Simulation summary

We ran DFT (PBE) on GaAlP$_2$ (P$\bar{4}$m2, no. 115) and found that its ρ$_{calc}$ is 3.157 g/cc and its mean NN distance is 2.382 angstrom.

When In (tetragonal, I4/mmm) is measured, the density is 7.29 g/cm³ (calculated from X-ray cell). When In (Pm$\bar{3}$m, no. 221) is calculated with DFT (r2SCAN), the ρ$_{calc}$ is 6.747 g/cc, the mean NN distance is 3.046 angstrom, the a-axis lattice constant is 3.046 angstrom and the average of the 6 shortest interatomic distances from the In site is 3.046 angstrom.

We ran PBE+D3(BJ) on NbSSe (P3m1, no. 156) and found that its ρ$_{calc}$ is 5.649 g/cc, its mean NN distance is 2.519 angstrom, its a-axis lattice constant is 3.362 angstrom, its cell length c is 24.50 angstrom and its average of the 6 shortest interatomic distances from the Nb site is 2.531 angstrom.

We ran DFT (PBE) on Pb$_2$NbRuO$_6$ (P4/mmm, no. 123) and found that its ρ$_{calc}$ is 8.877 g/cc, its mean NN distance is 2.148 angstrom, its a-axis lattice constant is 4.052 angstrom, its cell length c is 8.023 angstrom and its average of the 6 shortest interatomic distances from the Ru site is 2.030 angstrom.

As measured, SrZrO3 (Pnma) has a density of 5.45 g/cm³. We ran DFT (PBE) on SrZrO3 (P4mm) and found that its ρ$_{calc}$ is 5.186 g/cc, its mean NN distance is 2.183 angstrom, its a-axis lattice constant is 4.152 angstrom, its cell length c is 4.213 angstrom and its d$_{min}$(Zr–any atom) is 2.019 angstrom.

We ran PBE+D3(BJ) on Hg$_2$Ga$_2$Se$_3$Te (P3m1, no. 156) and found that its ρ$_{calc}$ is 7.383 g/cc, its mean NN distance is 2.595 angstrom, its a-axis lattice constant is 3.779 angstrom, its cell length c is 16.46 angstrom and its average of the 4 shortest interatomic distances from the Hg site is 2.803 angstrom.

We ran DFT (PBEsol) on LiBiBr$_6$ (R$\bar{3}$, no. 148) and found that its ρ$_{calc}$ is 5.083 g/cc, its mean NN distance is 2.663 angstrom, its a-axis lattice constant is 6.634 angstrom, its cell length c is 17.88 angstrom and its average of the 2 shortest interatomic distances from the Br site is 2.702 angstrom.

We ran rev-vdW-DF2 on ZrSSe (P3m1, no. 156) and found that its ρ$_{calc}$ is 4.708 g/cc, its mean NN distance is 2.608 angstrom, its a-axis lattice constant is 3.709 angstrom, its cell length c is 5.988 angstrom and its average of the 6 shortest interatomic distances from the Zr site is 2.632 angstrom.

When AlTiCN (P4/mmm, no. 123) is calculated with DFT (LDA), the ρ$_{calc}$ is 4.610 g/cc, the mean NN distance is 2.080 angstrom, the a-axis lattice constant is 2.941 angstrom, the cell length c is 4.200 angstrom and the average of the 6 shortest interatomic distances from the Al site is 2.086 angstrom.

We ran DFT (PBEsol) on TiTaO4 (Cmc21) and found that its ρ$_{calc}$ is 6.623 g/cc, its mean NN distance is 1.929 angstrom, its a-axis lattice constant is 3.640 angstrom, its length of lattice vector b is 15.95 angstrom, its cell length c is 5.057 angstrom and its average of the 7 shortest interatomic distances from the Ti site is 2.178 angstrom.

We ran DFT (PBE) on PbSi$_2$Ge$_3$ (C222$_1$, no. 20) and found that its ρ$_{calc}$ is 5.320 g/cc, its mean NN distance is 2.485 angstrom, its a-axis lattice constant is 5.879 angstrom, its length of lattice vector b is 17.49 angstrom and its cell length c is 5.844 angstrom.

We ran DFT (PBE) on VPtSi (P$\bar{6}$2m, no. 189) (remark: not the ground state) and found that its ρ$_{calc}$ is 10.54 g/cc, its mean NN distance is 2.450 angstrom, its a-axis lattice constant is 6.283 angstrom, its cell length c is 3.791 angstrom and its average of the 4 shortest interatomic distances from the Pt site is 2.430 angstrom.

We ran DFT (r2SCAN) on WMoO$_6$ (Fm$\bar{3}$m, no. 225) ((001) plane strained biaxially by -2.4%) and found that its ρ$_{calc}$ is 5.934 g/cc, its mean NN distance is 1.855 angstrom, its distance from molybdenum to the closest atom in its first coordination shell is 1.838 angstrom, its longest Mo bond length in the first coordination shell is 1.932 angstrom and its out-of-plane strain normal to (001) is 0.542 %.

We ran DFT (PBE) on AgInHf$_2$O$_6$ (P4/mmm, no. 123) and found that its ρ$_{calc}$ is 8.254 g/cc, its mean NN distance is 2.194 angstrom, its a-axis lattice constant is 4.069 angstrom, its cell length c is 8.210 angstrom and its average of the 12 shortest interatomic distances from the Ag site is 3.056 angstrom.

We ran DFT (PBE) on GaY$_3$N$_4$ (P$\bar{4}$3m, no. 215) and found that its ρ$_{calc}$ is 4.901 g/cc, its mean NN distance is 2.140 angstrom, its a-axis lattice constant is 5.104 angstrom and its average of the 4 shortest interatomic distances from the Y site is 2.262 angstrom.

We ran DFT (PBEsol) on HfTa2NbC4 (R3m) and found that its ρ$_{calc}$ is 12.57 g/cc, its mean NN distance is 2.231 angstrom, its a-axis lattice constant is 3.167 angstrom, its cell length c is 31.08 angstrom and its average of the 6 shortest interatomic distances from the Nb site is 2.235 angstrom.